First-principles data

Ni5Os2 (C2/c)
functional: DFT (r2SCAN)
density: 13.92 g/cm3
E_hull (compound itself excluded from the hull): 113 meV/atom
E_coh: 5.53 eV/atom
Fermi-level density of states: 0.89 per eV per atom

ZnAl4 (R-3m, No. 166)
functional: DFT (r2SCAN)
G: 37 GPa
Young's modulus (Y): 97 GPa

Pr2NI (P63/mmc, No. 194)
functional: DFT (r2SCAN)
remark: 4f moments left out
magnetization M: 0.0 Bohr magnetons per atom

BaPd2Bi (Pmmn, No. 59)
functional: G0W0 from r2SCAN
hot-electron lifetime at 2 eV (G0W0): 6.0 fs
hot-electron inelastic mean free path at 2 eV calculated with G0W0: 2.6 nm
hot-electron inelastic mean free path at 5 eV calculated with G0W0: 0.9 nm
G0W0 hole lifetime at 2 eV: 6.0 fs
inelastic mean free path (IMFP) of 2 eV holes from G₀W₀: 0.8 nm

Rh2Se3 (R-3m, No. 166)
functional: G0W0 from r2SCAN
hot-electron lifetime at 2 eV (G0W0): 3.8 fs
hot-electron inelastic mean free path at 2 eV calculated with G0W0: 1.8 nm
hot-electron inelastic mean free path at 5 eV calculated with G0W0: 2.1 nm
G0W0 hole lifetime at 2 eV: 4.7 fs
inelastic mean free path (IMFP) of 2 eV holes from G₀W₀: 0.79 nm

HoRuSi2 (P21/m), (10-1) surface
functional: DFT (r2SCAN)
surface energy per unit area: 1.8 J m-2

YB6 (Pm-3m)
functional: DFT (r2SCAN)
square root of the Fermi-surface average of v_F²: 10.57 10⁵ m/s
a-axis plasma frequency: 5.90 eV
plasma frequency ωp along b: 5.90 eV
plasma frequency along the c axis: 5.90 eV

Fe2AsP (Pmc21, No. 26)
functional: DFT (r2SCAN)
largest local moment: 1.63 Bohr magnetons
μ0M: 0.00 T
magnitude of the spin polarisation P at the Fermi energy: 0.00 %
ferromagnetic stabilization energy relative to the lowest competing magnetic order: -129 meV per magnetic atom

chalcopyrite CdSiSb2
functional: r2SCAN+rVV10
bulk elastic modulus: 54 GPa

Ga2TeSe2 (I41md, No. 109)
functional: AMSET without the carriers' screening of phonons (r2SCAN's bands fitted to HSE06's, with spin-orbit coupling)
fraction of electron scattering due to polar phonons in the pure crystal at 600 K: 97 %
ratio of the maximum n-type power factor along the best axis to the worst-axis power factor at the same carrier concentration (AMSET, 600 K): 1.0
AMSET-calculated best-axis power factor (PF) at 600 K, maximized over electron concentration: 18.4 μW/(cm K²)
electrical conductivity at an electron concentration of 10¹⁹ cm⁻³ and 600 K (AMSET): 46 S/cm
electron mobility at n = 10¹⁹ cm⁻³ and 600 K (AMSET): 29 cm² V⁻¹ s⁻¹

HoPdGa (Pnma, No. 62)
functional: DFT-PBEsol
average volume per atom: 19 Å³/atom

Ba3Nb4O12 (Im-3m, No. 229)
functional: Boltzmann equation in the hybrid HSE06
κC/(κP + κC) at 300 K (phonon BTE, HSE06): 8.48 %
average phonon linewidth as a percentage of frequency at 300 K from a BTE calculation at the HSE06 level: 1.94 %